When a pair made of Cu at an interstitial site and a Zr atom occupying a Hf lattice site in m-HfO2 (charge +2, spin 1/2, about C1 symmetry, nucleus: Hf with 7 O at 2.04 to 2.23 Å and 1 Cu at 2.55 Å, 2.55 Å from the atom with the most spin, the lower in isotropic coupling's size of 2 such) is calculated with DFT-HSE06 (remark: hardly checked against measurements for such a metal; the isotropic part lacks core polarization), the principal ¹⁷⁷Hf hyperfine value (smallest in size) is -4.98 MHz, the principal ¹⁷⁷Hf hyperfine value (middle in size) is -5.35 MHz and the principal ¹⁷⁷Hf hyperfine value (largest in size) is -6.11 MHz.